RhPdAu7 [Imm2] | r2SCAN | density of states within about 0.4 eV of the Fermi energy: 0.639 states/eV per atom | mixing energy relative to RhPd8 and RhAu8 in the I4/mmm structure: -26.03 meV atom⁻¹
monoclinic CoNiCu5 [C2/c] | r2SCAN (remark: doubtful) | ΔHf: 0.08 eV atom⁻¹
orthorhombic Cu3SbSe4 [Pmn2_1], Te substituting for Se (site 1 of 3), substituted fraction x = 1/16 | LDA | density of states within about 0.4 eV of the Fermi energy: 0.406 states/eV per atom
GeSeTe [C2/m], sheet, 1 layer | r²SCAN+D3(BJ) | density of states within about 0.2 eV of the Fermi energy: 0.374 states/eV per atom